[LAK] YSc4AlN6 (Pmmm) (remark: doubtful: it includes the strain energy of another functional's geometry): formation energy from the elements = -1.81 eV per atom
[HISS] TiSnS2Se2 (Pm) (remark: doubtful): calculated bandgap energy = 0.25 eV
[PBEsol] Hf2CCd (R3m): volume = 17.1 Å3/atom
[LAK] L12 TiCo3 (Pm-3m), -1.2% (110) biaxial strain (remark: doubtful): near-Fermi-level density of states (DOS, window half-width ≈ 0.2 eV) = 0.711 states/eV per atom, mean Fermi velocity ⟨v_F⟩ = 2.950 10⁵ m/s, DOS spin polarization near E_F = -92.16 %, maximum local spin moment = 1.427 μB